r2SCAN gives As$_{2}$BaCu$_{2}$ [P4/nmm] (same cell size and shape as BaCu$_{2}$Sb$_{2}$) (remark: doubtful) a N(E) within ~0.2 eV of E$_{F}$ of 0.414 states/eV per atom.

vdW-DF2 predicts that Sr2Co2GeSi [P4mm] has a N(E) within ~0.2 eV of E$_{F}$ of 0.596 states/eV per atom.

HSEsol+SOC predicts that Al$_{2}$CdZr [P4/mmm] (same cell size and shape as ZrGaAl$_{2}$) has a N(E) within ~0.2 eV of E$_{F}$ of 0.204 states/eV per atom, a Fermi-surface average of v$_{F}$ of 9.737 10⁵ m/s, a G$_{VRH}$ of 94.53 GPa, a Hill-averaged Young's modulus of 234.2 GPa, an elastic tensor component C$_{11}$ of 270.3 GPa and an elastic tensor component C$_{12}$ of 118.6 GPa.

MS-PBEl predicts that Fe6BSi2 [P-62m] (+3% biaxial strain in the (0001) plane) has a N(E) within ~0.2 eV of E$_{F}$ of 0.438 states/eV per atom, a spin polarisation near the Fermi level of -41.92 % and a highest spin magnetic moment among all atomic sites of 2.303 Bohr magnetons.

r2SCAN predicts that Lu$_{2}$MgS$_{3}$ [P-3m1] has a N(E) within ~0.2 eV of E$_{F}$ of 0.247 states/eV per atom, a G$_{VRH}$ of 50.78 GPa, a Hill-averaged Young's modulus of 129.1 GPa, an elastic tensor component C$_{11}$ of 152.2 GPa, an elastic tensor component C$_{12}$ of 58.73 GPa and an elastic tensor component C$_{13}$ of 67.88 GPa.

vdW-DF-cx gives CMgTi$_{2}$ [R-3m] (+1.8% [11-20]/[0001] shear strain) a N(E) within ~0.2 eV of E$_{F}$ of 0.536 states/eV per atom and a Fermi-surface average of v$_{F}$ of 2.665 10⁵ m/s.

r2SCAN gives Ni$_{2}$PtSi$_{4}$ [R-3m] a N(E) within ~0.2 eV of E$_{F}$ of 0.252 states/eV per atom, a G$_{VRH}$ of 73.67 GPa, a Hill-averaged Young's modulus of 194.5 GPa, an elastic tensor component C$_{11}$ of 265.1 GPa, an elastic tensor component C$_{12}$ of 174.7 GPa and an elastic tensor component C$_{13}$ of 87.68 GPa.

r2SCAN gives AlPt$_{2}$Ti [P4/mmm] (same cell size and shape as TiCu$_{2}$Al) a N(E) within ~0.2 eV of E$_{F}$ of 0.744 states/eV per atom and a Fermi-surface average of v$_{F}$ of 3.912 10⁵ m/s.

LDA predicts that NbIr [P4/mmm] (-2% uniaxial strain along [001]) has a N(E) within ~0.2 eV of E$_{F}$ of 0.801 states/eV per atom, a Fermi-surface average of v$_{F}$ of 6.160 10⁵ m/s and an axial stress under uniaxial loading (tensile positive) of -6.730 GPa.

LDA gives AgAl$_{3}$ [P6$_{3}$/mmc] a N(E) within ~0.2 eV of E$_{F}$ of 0.446 states/eV per atom.

LDA gives Hf$_{2}$NbS$_{5}$Te [P3m1] a N(E) within ~0.2 eV of E$_{F}$ of 0.393 states/eV per atom.

HSE06 predicts that As$_{4}$Te$_{3}$ [R-3m] ((0001)-plane biaxial strain: -1.6%) (remark: doubtful) has a N(E) within ~0.2 eV of E$_{F}$ of 0.098 states/eV per atom.

HSE12s gives HfNbZn6 [P4/mmm] a N(E) within ~0.2 eV of E$_{F}$ of 0.411 states/eV per atom.

PBEsol predicts that RuSiTi [P-62m] has a N(E) within ~0.2 eV of E$_{F}$ of 0.647 states/eV per atom.

r2SCAN predicts that Au$_{3}$Cu [Pmmn] has a N(E) within ~0.2 eV of E$_{F}$ of 0.289 states/eV per atom.

HSEsol predicts that TaCo3 [I4/mmm] (on the lattice of TaIr3) (remark: doubtful: the cell isn't fully relaxed) has a N(E) within ~0.2 eV of E$_{F}$ of 0.479 states/eV per atom, a spin polarisation near the Fermi level of 13.68 % and a highest spin magnetic moment among all atomic sites of 1.875 Bohr magnetons.

LDA gives LaInGa [P63/mmc] (on the lattice of LaHgGa) a N(E) within ~0.2 eV of E$_{F}$ of 0.567 states/eV per atom.

PBEsol predicts that ordered ScSe$_{0.2}$S$_{0.8}$ [Immm] (-1.5% [100] uniaxial strain, lateral dimensions fixed) has a N(E) within ~0.2 eV of E$_{F}$ of 0.520 states/eV per atom, a strain-induced change in total energy of 2.189 meV per atom and an axial stress under uniaxial loading (tensile positive) of -2.715 GPa.

vdW-DF predicts that S$_{6}$VW$_{2}$ [Cm] (same cell size and shape as TaW$_{2}$S$_{6}$) (remark: doubtful: the average over energy may be far from the value at the Fermi level itself, and can even change the other way) has a N(E) within ~0.2 eV of E$_{F}$ of 0.339 states/eV per atom.

OFR2 gives MoS$_{6}$SnZr [Cm] (remark: doubtful) a N(E) within ~0.2 eV of E$_{F}$ of 0.411 states/eV per atom.

r2SCAN+SOC predicts that Au$_{2}$Sb$_{2}$Sn [R-3m] has a N(E) within ~0.2 eV of E$_{F}$ of 0.436 states/eV per atom.

PBEsol gives Ag$_{2}$BaGa$_{3}$ [P6/mmm] a N(E) within ~0.2 eV of E$_{F}$ of 0.333 states/eV per atom.

PBEsol predicts that Ag$_{2}$Cu$_{2}$Pt$_{3}$ [C2/m] has a N(E) within ~0.2 eV of E$_{F}$ of 0.603 states/eV per atom.

LDA (VWN) predicts that GaMn$_{2}$Ti [Fm-3m] (remark: doubtful) has a N(E) within ~0.2 eV of E$_{F}$ of 0.715 states/eV per atom, a Fermi-surface average of v$_{F}$ of 1.714 10⁵ m/s, a spin polarisation near the Fermi level of -67.68 % and a highest spin magnetic moment among all atomic sites of 1.895 Bohr magnetons.

HSE06 predicts that AuAg$_2$Te$_2$ [C2/m, no. 12] ((010) plane strained biaxially by +1.2%) has a N(E) within ~0.2 eV of E$_{F}$ of 0.130 states/eV per atom.

MS-B86bl gives F$_{6}$FeMo [R-3] (same cell size and shape as CuMoF$_{6}$) a N(E) within ~0.2 eV of E$_{F}$ of 1.125 states/eV per atom, a spin polarisation near the Fermi level of 38.77 % and a highest spin magnetic moment among all atomic sites of 3.928 Bohr magnetons.

LDA gives Ag$_{2}$Au$_{2}$Sn$_{3}$ [Amm2] a N(E) within ~0.2 eV of E$_{F}$ of 0.363 states/eV per atom.

AM05 gives Hf$_{3}$TaTi$_{4}$ [P4/mmm] (same cell size and shape as Hf$_{3}$TaMn$_{4}$) a N(E) within ~0.2 eV of E$_{F}$ of 1.374 states/eV per atom.

AM05 predicts that Co$_{3}$GeSi [Cmcm] ((001)-plane biaxial strain: -0.8%) has a N(E) within ~0.2 eV of E$_{F}$ of 0.612 states/eV per atom, a spin polarisation near the Fermi level of -13.74 % and a highest spin magnetic moment among all atomic sites of 0.592 Bohr magnetons.

LDA predicts that PdSn [P6/mmm] (same cell size and shape as AgSn) (remark: doubtful) has a N(E) within ~0.2 eV of E$_{F}$ of 0.669 states/eV per atom.

r2SCAN predicts that CaKO$_{6}$Ta$_{2}$ [Fm-3m] (same cell size and shape as KBaTa$_{2}$O$_{6}$) has a N(E) within ~0.2 eV of E$_{F}$ of 0.173 states/eV per atom, a G$_{VRH}$ of 99.72 GPa, a Hill-averaged Young's modulus of 251.6 GPa, an elastic tensor component C$_{11}$ of 371.1 GPa, an elastic tensor component C$_{12}$ of 78.18 GPa and an elastic tensor component C$_{44}$ of 76.76 GPa.

optB86b-vdW gives manganese(III) sulfide (Mn$_{2}$S$_{3}$) [R-3c] ((0001)-plane biaxial strain: -1.5%) a N(E) within ~0.2 eV of E$_{F}$ of 0.537 states/eV per atom and a highest spin magnetic moment among all atomic sites of 2.049 Bohr magnetons.